Computed values

## interstitial H near the interface of amorphous Al2O3 on amorphous In3GaZn2O8, 0.2 Å into the amorphous Al2O3 from interface 2, bonded to 1 O at charge +1, bonded to 1 Ga at charge -1
HSE results
remark: one site in one model; one charge is only metastable; the H stays a proton, with its electrons on the stack's own atoms; this method missed its lab check
(+1/0) charge transition level above the a-In3GaZn2O8 VBM: 4.82 eV
trap level (+1/0) below E_C of a-In3GaZn2O8: -2.56 eV
(+1/0) charge transition level above the a-Al2O3 VBM: 5.32 eV
trap level (+1/0) below E_C of a-Al2O3: 0.12 eV

## nitrogen on the oxygen site with added hydrogen near the interface of a-HfO2 on a-In3GaZn2O8, 6.4 Å into the amorphous In3GaZn2O8 from interface 1
TASK results
remark: one site in one model; a metastable level in HSE06; the glass itself may hold the carrier; the passivant doesn't stay bonded at the defect; includes a wider rearrangement of the stack; the same calculation in HSE06 missed its lab check
(+3/+2) charge transition level above the a-In3GaZn2O8 VBM: 1.26 eV
(+2/+1) charge transition level above the a-In3GaZn2O8 VBM: 0.43 eV